{"formula": "pseudomorphic Al0.25Ga0.75N on GaN(0001)", "case": "Al atom (bonded to 4 N at 1.84 to 2.21 Å; 2.7 Å from the defect's centre; 0.8 Å into the Al0.25Ga0.75N from the interface at the Ga face (0001) of GaN) at an N vacancy (charge +3; 3.5 Å into the Al0.25Ga0.75N from the interface at the Ga face (0001) of GaN) in a stack", "xc": "PBEsol ΔSCF on HSE06 geometries", "remark": "atoms' shifts narrowly missed their lab check; one small model of the interface; the alloy is an ordered stand-in; the frozen core made Al's shifts 12% off in test molecules", "E_B(Al 2p, with defect) − E_B(Al 2p, same atom without defect) [eV]": 1.41, "initial-state term of ΔE_B(Al 2p) relative to the same atom in the defect-free model [eV]": 1.44, "final-state contribution to the Al 2p core-level shift relative to the same atom without the defect [eV]": -0.03}
{"formula": "a Si dangling bond (backed by three C) with added O near the interface of nitrided SiO2 on the polar faces of 4H-SiC", "case": "0.7 Å into the 4H-SiC from interface 1, the Si face, (0001), of 4H-SiC against nitrided SiO2", "xc": "HISS", "remark": "one site in one model; the site was built around H, so may be tight; a lower structure may be missing; the passivant also bonds to other atoms; a nearby site is lower; a lower state of another sort isn't counted; not checked against measurements", "E_bind of O (isolated-atom reference, positive = stable against loss of the atom), same charge +1 with and without the atom [eV]": 3.02, "oxygen binding energy referenced to the isolated atom (ε_F = E_VBM of 4H-SiC, positive if favorable) [eV]": 3.02}
{"formula": "α-quartz SiO₂", "sg": "#154", "case": "Bi(Si) center, charge 0, spin 1/2, about C1 symmetry, nucleus: Si with 4 O at 1.60 to 1.62 Å, 4.27 Å from the atom with the most spin", "xc": "r2SCAN on HSE06 geometries", "remark": "the isotropic part lacks core polarization", "A_iso(²⁹Si) [MHz]": -12.2, "anisotropic ²⁹Si hyperfine constant b (A∥ = a + 2b) [MHz]": -1.34}
{"formula": "second transition state in the aqueous cleavage of the Si-Si bond of Si(OH)3-Si(SiH3)2GeH3 (a cluster model of SiGe) by HF2⁻", "case": "3 further explicit waters, etchant at 1 mol/L, associative path; at this point: Si-Si breaks", "xc": "ωB97M-V/SMD//B3LYP-D4", "Wiberg bond index (WBI) for the Si-Si bond to the departing group": 0.48, "intrinsic atomic orbital partial charge on the central silicon atom [e]": 1.78, "net atomic charge of the leaving Si from IAO population analysis [e]": -0.42}
{"formula": "β-Si₃N₄(0001) with NH₂ and NH coverages of 6.0 and 6.0 nm⁻²", "case": "band of the N-H stretch of hydrogen-bonded NH2 bonded to Hf and Si (the higher in wavenumber of 2 such; one mode per cell) at the reacting site after the step N-HfCl(NH2)2* + NH3 → N-Hf(NH2)3* + HCl (earlier: HfCl4 binds at N-H and loses Cl as HCl, then NH3 replaces the grafted group's Cl with NH2, releasing HCl (twice)), simulation cell of 1.5 nm²", "xc": "r2SCAN+rVV10", "remark": "such values missed their lab check in r2SCAN+rVV10; the product may have lower forms; rough for a hydrogen-bonded group", "anharmonic vibrational frequency in the Morse approximation [cm⁻¹]": 3200}
{"formula": "amorphous 5:1:3 indium-gallium-zinc oxide", "case": "O atom (bonded to 2 In, 1 Ga and 1 Zn; 2.60 Å from the defect) at an O vacancy holding one H (charge -1; as H on metal; the missing O was bonded to 3 In and 1 Zn; nearest metals In at 1.6 Å, In at 2.0 Å, Zn at 2.1 Å, In at 2.7 Å and In at 3.4 Å)", "xc": "r²SCAN", "remark": "not checked against measurements; a learned potential made the glass; it may ionize in a larger cell; metals trap two of the electrons, and in HSE06 such forms are almost never as stable as charge +1; without the cell's charged background, about 0.2 eV higher per unit of positive charge; with the core hole its sign may differ", "initial-state O 1s binding energy relative to the average for oxygen in the defect-free film [eV]": -0.04, "initial-state O 1s core-level binding energy shift relative to the same atom in the defect-free structure [eV]": -0.02}
{"formula": "interstitial O atom close to the interface of amorphous SiO₂ with single-layer MoS₂", "case": "0.2 Å into the monolayer MoS2 from interface 1, bonded to 1 S at charge 0, bonded to 1 S at charge -2", "xc": "TASK", "remark": "one site in one model; shallow levels aren't counted", "thermodynamically stable charge state over the entire 1L-MoS₂ band gap [e]": 0.00}
{"formula": "AlN(0001) with three F for every four top Al atoms, after adsorption of 1.0 HF per nm²", "case": "cell area 1.00 nm²", "xc": "r2SCAN+rVV10", "remark": "a rebuilt layer, which a real surface needn't reach; the polar slab has an unscreened field", "mean QTAIM charge of added F bound to 1 Al and 1 H [e]": -0.82, "average F–Al bond distance of added F atoms bonded to 1 Al and 1 H [angstrom]": 1.800, "mean length of the F–H bonds of added F bonded to 1 Al and 1 H [angstrom]": 1.096}
{"formula": "an O vacancy holding one H in amorphous In-La oxide (In:La = 5:1)", "case": "mean over sites", "xc": "HSE06 + transition-state theory with r2SCAN prefactors", "remark": "a learned potential made the glass; not checked against measurements; in r2SCAN it would probably ionise first at some sites", "log10 rate constant (s⁻¹) at 100 °C for transfer of H from metal to oxygen forming OH, lowest-barrier path, charge state +1": -2.9, "log10 rate constant (s⁻¹) at 250 °C for transfer of H from metal to oxygen forming OH, lowest-barrier path, charge state +1": 1.6, "log10 rate constant (s⁻¹) at 400 °C for transfer of H from metal to oxygen forming OH, lowest-barrier path, charge state +1": 4.2}
{"formula": "shorted capacitor of wurtzite Al0.67Sc0.33N (0001) on Pt(111) and under Zr-ended ZrN(111)", "case": "8 cation planes thick, ordered alloy with zigzag chains of the rarer cation, fcc Pt and rock-salt ZrN strained to fit the film, abrupt single-domain model, polarized toward the top interface", "xc": "TASK on r2SCAN+rVV10 geometries", "remark": "not checked against measurements", "electric field across the film thickness (negative when opposing the polarisation) [MV/cm]": -8.5}
{"formula": "RuAl", "sg": "Pm-3m", "case": "randomly placed Sn atoms on Al sites, 25.0 per 100 lattice sites, or 50% of the Al sites", "xc": "LDA on PBEsol geometries", "DOS at E_F [states/(eV atom)]": 0.50}
{"formula": "vitreous GeSe", "case": "reaction Ge-Se + NH3 → Ge-NH2 + H-Se of one molecule with one Ge-Se bond, local geometry of one site selected for a low transition state: Ge–Se 2.5 Å, Ge–Se–Ge 93°, 2 Se nearest neighbours at the attacked Ge, 2 Ge at the leaving Se", "xc": "r2SCAN+rVV10", "remark": "a learned potential made the glass; the attacked bond doesn't fully break", "ΔE_ZPE at the TS (vs. free gas + empty glass) [eV]": -0.07, "ZPE correction to the reaction energy (from the gas-phase molecule and pristine glass) [eV]": -0.03}